Simulation summary

Σ3 (11-1)/(-1-15)[1-10] asymmetric tilt grain boundary in rock-salt TiC / DFT (r2SCAN) (remark: not checked against measurements) / grain boundary formation energy 2.398 J/m² / area-normalised excess volume 0.23 angstrom
Σ3 (11 11 -1)/(115)[1-10] ATGB in fcc Rh / DFT (r2SCAN) (remark: this method missed its lab check) / σGB (grain boundary energy) 0.951 J/m² / excess volume normalized by grain boundary area 0.18 angstrom